Calculated properties

compound, case, method, remark, shortest Si–Co bond [Å], longest Si–Co bond [Å], bond distance R(Si–Si) [Å], Si–Co bond length to the adsorbate [Å]
clean CoSi₂(111) with the surface stacking sequence Si/Co/Si, "surface Si atom (bonded to 3 Co and Si, and to Co of the adsorbate; 0.1 Å above the adsorbate-free surface's top heavy atom) beside intact adsorbed Co2(CO)8, surface coverage 0.91 nm⁻²", r²SCAN+rVV10, "at best metastable, as a reacted form is lower", 2.26, 2.31, 2.60, 2.41